MgZnS2 in Pna21, neutral Zn-on-Mg antisite, 32-atom cell, from the pure elements
functional: DFT-HSE06
formation enthalpy: 1.23 eV

rhombohedral V₂Mo₃ in #166
functional: r2SCAN-L
remark: doubtful: it includes the strain energy of another functional's geometry
formation enthalpy: -0.13 eV atom⁻¹

epsilon-gallium selenide, Mg_Se center (site 2 of 2), sublattice concentration 1/16
functional: r2SCAN+rVV10+SOC
remark: doubtful: it includes the strain energy of another functional's geometry
substitution energy E_sub: 2.92 eV

La5FeAg2, (010) film, about 12 Å thick (on the ordered crystal's own axes), with Y for the outermost La
functional: DFT-HSE06
work function: 3.05 eV

MgZnAg4Si2S8 in Amm2
functional: DFT (LDA)
mixing energy relative to MgAg₂SiS₄ and ZnAg₂SiS₄ in the I4̄2m structure: 4.119 meV/atom

trigonal Ba₃ScFe₂O₉ in #164, neutral Sc_Ba center (site 2 of 2), 30 atoms per supercell
functional: DFT-HSE06
electronic density of states near the Fermi level (within about 0.4 eV): 0.075 states/eV per atom
spin polarization near EF: 92.83 %
net spin magnetisation per cell: 15 μ_B
maximum local spin moment: 4.061 μ_B

trigonal Zr₂TiMo₃N₆ in #149
functional: DFT-r2SCAN
a: 5.079 angstrom
c: 5.726 angstrom

tetragonal UGeTe in #139, neutral V_U center, 30 atoms per supercell
functional: DFT (LDA)
electronic density of states near the Fermi level (within about 0.4 eV): 1.958 states/eV per atom
spin polarization near EF: 58.73 %
net spin magnetisation per cell: 13.2 μ_B
maximum local spin moment: 1.494 μ_B